Calculated properties

We ran DFT (r2SCAN) on GeRuS (Pmn21, #31) (temp. 300 K) and found that its a-axis lattice thermal conductivity is 13 W/(m·K), its κ_lat (b axis) is 16 W/(m·K) and its LTC along the c-axis is 18 W/(m·K).
When Ca2RhNbO6 (P21/c, #14) (temp. 300 K) is calculated with DFT (r2SCAN), the a-axis lattice thermal conductivity is 7.7 W/(m·K), the κ_lat (b axis) is 7.1 W/(m·K) and the LTC along the c-axis is 7.4 W/(m·K).
We ran DFT (r2SCAN) on BaAlSiH (P3m1, #156) (temp. 300 K) and found that its phononic part of the thermal conductivity is 11 W/(m·K), its phonon thermal conductivity of the isotopically pure crystal is 11 W/(m·K), its κph with boundary scattering for 100 nm grains is 5.8 W/(m·K), its lattice thermal diffusivity αL is 7.9 mm²/s, its CV is 1.43 MJ/(m³ K) and its heat-capacity-weighted anharmonic linewidth-to-frequency ratio in percent is 1.1.
We ran r2SCAN+rVV10 on Ba3NbAs3O (Pnma) (at 300 K) and found that its a-axis lattice thermal conductivity is 2.8 W/(m·K), its κ_lat (b axis) is 2.2 W/(m·K) and its LTC along the c-axis is 1.4 W/(m·K).
We ran r2SCAN+U on Y2NiPdO6 (P21/c) (at 300 K) and found that its a-axis lattice thermal conductivity is 5.2 W/(m·K), its κ_lat (b axis) is 6.2 W/(m·K) and its LTC along the c-axis is 4.9 W/(m·K).
When BaMn2O3 (Immm) (at 600 K) is calculated with r2SCAN+U, the phononic part of the thermal conductivity is 2.5 W/(m·K), the phonon thermal conductivity of the isotopically pure crystal is 2.5 W/(m·K), the κph with boundary scattering for 100 nm grains is 2.0 W/(m·K), the lattice thermal diffusivity αL is 0.88 mm²/s, the CV is 2.81 MJ/(m³ K) and the heat-capacity-weighted anharmonic linewidth-to-frequency ratio in percent is 7.8.
We ran r2SCAN+rVV10 on SrCaMgAsP (Cmc21, #36) (temp. 300 K) and found that its phononic part of the thermal conductivity is 3.0 W/(m·K), its phonon thermal conductivity of the isotopically pure crystal is 3.0 W/(m·K), its κph with boundary scattering for 100 nm grains is 2.0 W/(m·K), its lattice thermal diffusivity αL is 2.0 mm²/s, its CV is 1.52 MJ/(m³ K) and its heat-capacity-weighted anharmonic linewidth-to-frequency ratio in percent is 1.5.
We ran DFT (r2SCAN) on Mn4RhS8 (C2/m, #12) (temp. 300 K) and found that its a-axis lattice thermal conductivity is 5.2 W/(m·K), its κ_lat (b axis) is 6.6 W/(m·K) and its LTC along the c-axis is 5.3 W/(m·K).
When AgZn2BO4 (I-42m, #121) (temp. 600 K) is calculated with DFT (r2SCAN), the phononic part of the thermal conductivity is 3.0 W/(m·K), the phonon thermal conductivity of the isotopically pure crystal is 3.1 W/(m·K), the κph with boundary scattering for 100 nm grains is 2.5 W/(m·K), the lattice thermal diffusivity αL is 0.85 mm²/s, the CV is 3.59 MJ/(m³ K) and the heat-capacity-weighted anharmonic linewidth-to-frequency ratio in percent is 4.7.
When Ba2Ca2BiPO (I4mm, #107) (temp. 600 K) is calculated with r2SCAN+rVV10, the phononic part of the thermal conductivity is 1.4 W/(m·K), the phonon thermal conductivity of the isotopically pure crystal is 1.4 W/(m·K), the κph with boundary scattering for 100 nm grains is 1.1 W/(m·K), the lattice thermal diffusivity αL is 0.96 mm²/s, the CV is 1.44 MJ/(m³ K) and the heat-capacity-weighted anharmonic linewidth-to-frequency ratio in percent is 5.9.
When Mg2MnTe3 (Cc, #9) (temp. 300 K) is calculated with r2SCAN+rVV10, the a-axis lattice thermal conductivity is 9.8 W/(m·K), the κ_lat (b axis) is 9.3 W/(m·K) and the LTC along the c-axis is 9.3 W/(m·K).
We ran DFT (r2SCAN) on Ba2AgF8 (Immm, #71) (temp. 300 K) and found that its phononic part of the thermal conductivity is 1.2 W/(m·K), its phonon thermal conductivity of the isotopically pure crystal is 1.2 W/(m·K), its κph with boundary scattering for 100 nm grains is 1.1 W/(m·K), its lattice thermal diffusivity αL is 0.51 mm²/s, its CV is 2.41 MJ/(m³ K) and its heat-capacity-weighted anharmonic linewidth-to-frequency ratio in percent is 5.5.